Calculated properties

Formula & Symmetry & Functional & Average frequency weighted by the Ni partial VDOS [cm⁻¹] & Average frequency weighted by the Hf partial VDOS [cm⁻¹] & Average frequency weighted by the Ga partial VDOS [cm⁻¹] \\
\hline
Ni2HfGa & Fm-3m & r2SCAN & 143 & 127 & 165 \\